{"compound": "Ag2GaAlO4", "space_group": "P-3m1", "system": "Dy on Ag's site, in equilibrium with the phases into which the crystal would decompose", "method": "r2SCAN with HSE06 band edges", "remark": "further charges may be stable", "midgap formation energy [eV]": 5.08}
{"compound": "olivine-type Mg₂GeS₄", "system": "Hᵢ center, in the growth that favours it most", "method": "r2SCAN with HSE06 band edges", "midgap formation energy [eV]": 1.50}